First-principles data

| formula | space group | case | functional | density of states within about 0.2 eV of the Fermi energy [states/eV per atom] |
|---|---|---|---|---|
| In$_5$N$_2$Sb$_3$ | I$\bar{4}$m2, no. 119 | +0.8% (001) biaxial strain | revPBE+D3(BJ) | 0.353 |
| SiC | P6$_3$/mmc, no. 194 | - | GGA-PBE | 0.116 |